First-principles data

Task: estimate the RPBE on r²SCAN geometries result for Sb substituting for Ti in amorphous Ti42Si8N50 (mean over sites) (remark: not checked against measurements; a learned potential made the glass; some hops differ from the host atom's; other atoms move most in some hops; sites were chosen for an easy hop of the host's atom).
Answer: ΔQ relative to Ti self-diffusion (ΔE_m − E_b, vacancy mechanism, E_b > 0 for attraction) -0.51 eV